## monoclinic Mo₂As₃ (C2/m), (001) biaxial strain, ε = -1.6%
PET-MAD-S 1.6 (machine-learned potential) results
volume: 17.4 Å^3/atom

## triclinic C₁₀H₁₀AgN₂S₈ (P1̄)
LDA results
remark: doubtful: it includes the strain energy of another functional's geometry
heat of formation: -0.02 eV/atom

## tetragonal Mg₅NiIn (P4/mmm), (001) biaxial strain, ε = +1.5%
WC results
DOS within ~0.2 eV of EF: 0.397 states/eV per atom

## D019 V₃Sn, -1.5% equibiaxial strain in (0001), other strain components zero
SG4 results
computed electronic band gap: 0.00 eV
expt.: unstrained V3Sn (A15, Pm-3n): band gap = 0 eV (a metal, no gap)